Computed values

We ran HSE06 on a pair made of Ca at the Hf position and a vacancy on the O sublattice in baddeleyite-type hafnium dioxide (O site with 3 Hf ligands, mean bond length 2.08 Å, net spin moment 0 μB when the charge is +2 and 1 μB when it is +1, metastable geometry at charge +1) (remark: one charge is never the lowest (negative U); the host also self-traps holes; such values missed their lab check) and found that its spectral width of the emission at T = 0 K (h⁺ capture, initial q = +1) is 0.51 eV.